{"compound": "W3HfNiO12", "space_group": "R-3", "method": "HSE06", "theoretical band gap [eV]": 5.3}